First-principles data

crystal, symmetry, system, method, calculated band gap [eV]
Ta2Nb7, "C2/m, #12", "(100) biaxial strain, ε = +2%", vdW-DF3-opt2, 0.0
LaAuSi2, "R-3m, #166", -, AM05, 0.0